Calculated properties

* W2S3Se, nanosheet: LDA (remark: doubtful) electron affinity 3.75 eV